First-principles data

compound  case  theory  remark  direct multiphonon capture cross-section at 300 K (hole capture at charge 0) [cm²]  direct multiphonon capture cross-section at 150 K (hole capture at charge 0) [cm²]  direct multiphonon capture cross-section at 450 K (hole capture at charge 0) [cm²]  direct multiphonon capture coefficient at 300 K (hole capture at charge 0) [cm³/s]  activation energy of the capture cross-section near 300 K (hole capture at charge 0) [eV]
4H-SiC  B–Mg complex (BSi–MgSi), both on k sites of Si, spin moment 2 μB in charge state +1 and 3 μB in charge state 0  HSE06 + one-dimensional multiphonon theory  the spin is unsure; a lower electronic state was found; such values missed their lab check badly, and real capture can be far faster  1.3e-14  1.4e-14  1.4e-14  1.2e-07  0.00